Computed values

We ran HSE06, with r2SCAN's spin-orbit correction on In1 Se3 Si1 (space group P-31m) (wavelength: 470, thickness: 400, diameter: 20, bias: 0.8, gap: HSE06, bands: semilocal) and found that its theoretical photodiode band gap is 1.62 eV.

When rock-salt BaSe (space group Fm-3m) (wavelength: 355, thickness: 2000, diameter: 80, bias: 5, gap: HSE06, bands: semilocal) is calculated with HSE06, with r2SCAN's spin-orbit correction, the theoretical photodiode band gap is 2.67 eV.

We ran HSE06, with r2SCAN's spin-orbit correction on As4 Ru1 (space group P-1) (wavelength: 980, thickness: 1000, diameter: 20, bias: 1, gap: HSE06, bands: hse06) and found that its theoretical photodiode band gap is 1.17 eV.

We ran HSE06, with r2SCAN's spin-orbit correction on Ge1 O4 Zr1 (space group I4_1/amd) (wavelength: 193, thickness: 1200, diameter: 40, bias: 3, gap: HSE06, bands: semilocal) and found that its theoretical photodiode band gap is 6.31 eV.

When Ga1 In1 Mg1 Se2 Te2 (space group P1) is calculated with HSE06, with r2SCAN's spin-orbit correction, the theoretical photodiode band gap is 1.94 eV.

We ran HSE06, with r2SCAN's spin-orbit correction on chalcopyrite LiInTe2 (wavelength: 470, thickness: 400, diameter: 20, bias: 0.8, gap: HSE06, bands: semilocal) and found that its theoretical photodiode band gap is 2.04 eV.

We ran HSE06, with r2SCAN's spin-orbit correction on Ag1 B1 O2 (space group Cc) and found that its theoretical photodiode band gap is 2.76 eV.

We ran HSE06, with r2SCAN's spin-orbit correction on As1 Cd1 Ga1 S1 (space group Pca2_1) and found that its theoretical photodiode band gap is 1.65 eV.

We ran HSE06, with r2SCAN's spin-orbit correction on Ti15MoN17Br15 (space group P4mm) (wavelength: 850, thickness: 1500, diameter: 30, bias: 3, gap: HSE06, bands: hse06) and found that its theoretical photodiode band gap is 1.33 eV.

We ran HSE06, with r2SCAN's spin-orbit correction on SrCd(CN2)2 (space group R-3m) (wavelength: 248, thickness: 2000, diameter: 50, bias: 3, gap: HSE06, bands: semilocal) and found that its theoretical photodiode band gap is 3.94 eV.

When Al1 N1 (space group Pbam) is calculated with HSE06, without spin-orbit coupling, the theoretical photodiode band gap is 5.49 eV.

When In1 O7 Sb1 Y2 (space group Imma) (wavelength: 248, thickness: 2000, diameter: 50, bias: 3, gap: HSE06, bands: semilocal) is calculated with HSE06, with r2SCAN's spin-orbit correction, the theoretical photodiode band gap is 4.03 eV.

We ran HSE06, with r2SCAN's spin-orbit correction on As8 Cd4 Ge2 Si1 Sn1 (space group P1) and found that its theoretical photodiode band gap is 0.63 eV.

We ran HSE06, with r2SCAN's spin-orbit correction on In2 O9 Sc4 (space group P-3c1) (wavelength: 213, thickness: 1200, diameter: 40, bias: 3, gap: HSE06, bands: semilocal) and found that its theoretical photodiode band gap is 4.99 eV.

When Ge31 Si1 (space group I-43m) (wavelength: 940, thickness: 600, diameter: 5, bias: 1.2, gap: HSE06, bands: hse06) is calculated with HSE06, with r2SCAN's spin-orbit correction, the theoretical photodiode band gap is 0.68 eV.

When K2 P2 Pd1 (space group Cmcm) (wavelength: 630, thickness: 500, diameter: 5, bias: 0, gap: HSE06, bands: semilocal) is calculated with HSE06, with r2SCAN's spin-orbit correction, the theoretical photodiode band gap is 1.77 eV.

We ran HSE06, without spin-orbit coupling on Al1 C3 N1 Si3 (space group Pmm2) (wavelength: 355, thickness: 2000, diameter: 80, bias: 5, gap: HSE06, bands: semilocal) and found that its theoretical photodiode band gap is 2.18 eV.

We ran HSE06, with r2SCAN's spin-orbit correction and a shift set by hand on Ba1 Ge2 N5 P1 (space group P2_12_12_1) (wavelength: 248, thickness: 2000, diameter: 50, bias: 3, gap: HSE06, bands: semilocal, shift: 0.44) (remark: with an input set by hand) and found that its theoretical photodiode band gap is 4.27 eV.

We ran HSE06, without spin-orbit coupling on TiNF (space group Pmmn) and found that its theoretical photodiode band gap is 1.71 eV.

We ran HSE06, with r2SCAN's spin-orbit correction on Cd4 S3 Se1 (space group R3m) (wavelength: 405, thickness: 500, diameter: 20, bias: 1.2, gap: HSE06, bands: semilocal) and found that its theoretical photodiode band gap is 1.61 eV.

When Ga1 In1 Se3 (space group Cc) (wavelength: 470, thickness: 400, diameter: 20, bias: 0.8, gap: HSE06, bands: semilocal) is calculated with HSE06, with r2SCAN's spin-orbit correction, the theoretical photodiode band gap is 1.75 eV.

When Ga5P3Se3 (space group Pmc21) (wavelength: 430, thickness: 400, diameter: 20, bias: 0.8, gap: HSE06, bands: semilocal) is calculated with HSE06, with r2SCAN's spin-orbit correction, the theoretical photodiode band gap is 2.06 eV.

We ran HSE06, with r2SCAN's spin-orbit correction on Zn4Ga5Al3O16 (space group R-3m) (wavelength: 213, thickness: 1000, diameter: 30, bias: 2, gap: HSE06, bands: semilocal) and found that its theoretical photodiode band gap is 4.88 eV.

When ZnGa6SiAs8 (space group F-43m) (wavelength: 850, thickness: 600, diameter: 5, bias: 1.2, gap: HSE06, bands: hse06) is calculated with HSE06, with r2SCAN's spin-orbit correction, the theoretical photodiode band gap is 0.56 eV.